Calculated properties

compound & symmetry & case & functional & result \\
\hline
ordered HgS0.2Te0.8 & Imm2 & ε_biax = +1% in the (010) plane & DFT (r2SCAN) & distance from Hg to its farthest first-shell neighbor 2.880 Å; (010) out-of-plane strain -0.876 % \\
ordered Cu2HgSi0.5Ge0.5S2Se2 & P1 & ε_biax = -1.6% in the (010) plane & hybrid DFT (HSE06) & distance from Hg to its farthest first-shell neighbor 2.659 Å; (010) out-of-plane strain 1.180 % \\
Cd2FeHgTe4 & Pmm2 & - & hybrid DFT (HSE06) & distance from Hg to its farthest first-shell neighbor 2.838 Å \\
Cu2HgSiSeTe3 & Cm & ε_biax = +2% in the (100) plane & DFT (r2SCAN) & distance from Hg to its farthest first-shell neighbor 2.863 Å; (100) out-of-plane strain -1.261 % \\
C2H6Hg & P21/c & under 2 GPa & r2SCAN+D3(BJ) & distance from Hg to its farthest first-shell neighbor 2.098 Å; volume change -13.60 % \\
ordered Hg0.75Zn0.25Se & Amm2 & ε_biax = +1.5% in the (100) plane & DFT (r2SCAN) & distance from Hg to its farthest first-shell neighbor 2.708 Å; (100) out-of-plane strain -1.445 % \\
wurtzite-stannite Ag2HgSnSe4 & - & +1% uniaxial strain parallel to [001] & DFT (r2SCAN) & distance from Hg to its farthest first-shell neighbor 2.727 Å; average lateral strain -0.360 % \\
BeZnHg3Te5 & Pm & ε_biax = -1% in the (001) plane & hybrid DFT (HSE06) & distance from Hg to its farthest first-shell neighbor 2.813 Å; (001) out-of-plane strain 0.684 % \\